First-principles data

According to r2SCAN, PbRbH₂ [C2, No. 5] has an average Pb-site bond length (2 nearest neighbors) of 1.891 Å.